[DFT (r2SCAN)] SC16 GaAs (Pa-3), Pb substituting for Ga, 1 in 16: lattice constant a = 7.020 Å, mean distance from the doped site to its 4 nearest neighbours = 2.778 Å, change in volume per atom = 2.514 %
[BEEF-vdW] V7Pt intermetallic (I4/mmm): density of states within about 0.4 eV of the Fermi level = 0.956 states/eV per atom
[hybrid DFT (HSE06)] CaV4O10 (calcium vanadium oxide) (Pm), zirconium-for-vanadium substitution (site 1 of 4), 1 in every 8 substituted: density of states within about 0.4 eV of the Fermi level = 0.023 states/eV per atom, largest spin moment on one atom = 0.767 μB
[DFT (r2SCAN)] TiMo5PtAl (Pmm2): volume = 15.4 Å³ per atom